Simulation summary

Formula  Symmetry  Theory  Remark  Result
Sc$_4$C$_2$Se  Cmcm  r2SCAN  metallic, and in good metals electrons carry most of the heat  bulk over shear modulus 1.48; longitudinal sound speed 7.27 km/s; transverse sound speed 4.34 km/s; mean sound speed 4.80 km/s; Debye temperature 566 K; minimum lattice thermal conductivity 1.4 W/(m K)
CH$_3$Cl$_3$Sn  Pnma  r2SCAN+rVV10 shifted to the HSE06 gap  -  refractive index at 589 nm (along a) 1.78; refractive index at 589 nm (along b) 1.74; refractive index at 589 nm (along c) 1.75